cubic TiS2, external pressure of 4 GPa by PBE -> a 9.586 Å, ρ_calc 3.377 g cm⁻³, mean nearest-neighbor separation 2.410 Å, d_min(S–first shell) 2.410 Å, distance from sulfur to the furthest atom in its first coordination sphere 2.410 Å, relative change in volume ΔV/V_0 -6.952 % [lab value: TiS2 (P-3m1) at ambient pressure: density = 3.22 g/cm³ (293 K)]
CuAlO2 (R3m) by MACE-MPA-0 (machine-learned potential) -> G_VRH 32.78 GPa, Hill Young's modulus E_H 89.57 GPa, elastic stiffness coefficient c11 202.6 GPa, elastic stiffness coefficient c12 109.7 GPa, elastic stiffness coefficient c13 80.66 GPa, elastic stiffness coefficient c33 116.3 GPa
Ba2HfZrO6 (P4/mmm, #123), -0.5% strain applied along the [110] axis by HSE06@PBE -> calculated lowest direct band-gap energy E_dir 5.366 eV
AgScSe2 (I41/amd, #141) by PBE (remark: doubtful: the gap is so narrow that the bands may be inverted) -> average electron effective mass 0.75 m0